{"formula": "amorphous InGaZnO4 (cooled at 3 K/ps)", "case": "Ga atom (bonded to 5 O; 3.67 Å from the defect) at an O vacancy holding one H (charge +1; as H on metal; the missing O was bonded to 2 Ga and 2 Zn; nearest metals Zn at 1.6 Å, Zn at 2.2 Å, Ga at 2.3 Å, Ga at 2.6 Å and Ga at 3.5 Å)", "xc": "LAK on r2SCAN geometries", "remark": "such values missed their lab check; a learned potential made the glass", "quadrupole coupling C_Q of ⁷¹Ga [MHz]": 19.3}